First-principles data

Calculations on LiNbPt2 in P4/mmm (+1% biaxial strain in the (001) plane) with DFT-HSE06 yield a density of states within about 0.2 eV of the Fermi energy of 0.414 states/eV per atom and a ⟨v_F⟩ of 8.091 10⁵ m/s. Calculations on As5Hf2PY4 in Cm, No. 8 (+2.4% uniaxial strain along [010], other dimensions held) with DFT-r2SCAN yield a density of states within about 0.4 eV of the Fermi energy of 0.272 states/eV per atom, a total energy per atom referenced to zero strain of 7.033 meV/atom and a uniaxial stress (tension positive) of 4.150 GPa.